Simulation summary

CH2CHOH* on Ru(0001) was studied in detailed balance with unit sticking on optB88-vdW//rev-vdW-DF2 (remark: the same calculation in rev-vdW-DF2 missed its lab check on binding energies), where its log10 k_des(200 °C) in s⁻¹ equals 3.0, its log10 k_des(300 °C) in s⁻¹ equals 5.6 and its log10 k_des(400 °C) in s⁻¹ equals 7.4.
MoO2(acac)2 adsorbed on Mo(111) (acac: acetylacetonate) was studied in detailed balance with unit sticking on RPBE//rev-vdW-DF2 (remark: the same calculation in rev-vdW-DF2 missed its lab check on binding energies; some starts fell apart, so it may be short-lived), where its log10 k_des(200 °C) in s⁻¹ equals -13.9, its log10 k_des(300 °C) in s⁻¹ equals -7.5 and its log10 k_des(400 °C) in s⁻¹ equals -3.1.
cyclo[CH2CH2CH2CH2CH2CH2CHCH](ads) on Ir(211) was studied in detailed balance with unit sticking on optB88-vdW//rev-vdW-DF2 (remark: the same calculation in rev-vdW-DF2 missed its lab check on binding energies), where its log10 k_des(200 °C) in s⁻¹ equals -6.5, its log10 k_des(300 °C) in s⁻¹ equals -2.3 and its log10 k_des(400 °C) in s⁻¹ equals 0.7.
MoOBr4 adsorbed on Mo/Si-terminated tetragonal MoSi2(110) was studied in detailed balance with unit sticking on r2SCAN+rVV10//rev-vdW-DF2 (remark: the same calculation in rev-vdW-DF2 missed its lab check on binding energies), where its log10 k_des(200 °C) in s⁻¹ equals -43.1, its log10 k_des(300 °C) in s⁻¹ equals -32.5 and its log10 k_des(400 °C) in s⁻¹ equals -25.1.
Within detailed balance with unit sticking on r2SCAN+rVV10//rev-vdW-DF2, the Si-terminated C49-TiSi2(021) slab (cell edges a < c < b) with adsorbed HCN (remark: the same calculation in rev-vdW-DF2 missed its lab check on binding energies) is found to have a log10 k_des(200 °C) in s⁻¹ of -3.7, a log10 k_des(300 °C) in s⁻¹ of -0.1 and a log10 k_des(400 °C) in s⁻¹ of 2.5.
Within detailed balance with unit sticking on rev-vdW-DF2, AlH3 adsorbed on Rh(111) (remark: this method missed its lab check on binding energies) is found to have a log10 k_des(200 °C) in s⁻¹ of -23.1, a log10 k_des(300 °C) in s⁻¹ of -16.4 and a log10 k_des(400 °C) in s⁻¹ of -11.6.